Simulation summary

## rhombohedral In6WO12 (space group R-3), +1.5% (11-20) biaxial strain, out-of-plane dimension fixed
GGA-PBEsol results
calculated energy band gap: 1.7 eV

## InGaAs2 (space group P3m1), +1.6% biaxial strain in the (10-10) plane
r²SCAN results
c-axis length: 20.94 Å
crystallographic density D_x: 5.302 g cm⁻³
average distance from each atom to its closest neighbor: 2.543 Å
minimum first-shell coordination distance d_min of In: 2.602 Å
longest In–X distance (X = first-shell neighbor): 2.678 Å
perpendicular strain ε_⊥ along the (10-10) normal: -0.977 %

## orthorhombic C6H11NO2 (space group Pna2_1), under 2 GPa pressure
rVV10 results
electron band mass: 1.96 m0

## cubic TaRuCoGa (space group F-43m), (111) in-plane biaxial strain of -2%
HSE06 results
DOS within ~0.2 eV of E_F: 0.244 states/eV per atom
spin polarization near the Fermi level: 99.39 %
largest local magnetic moment (spin contribution): 1.451 μ_B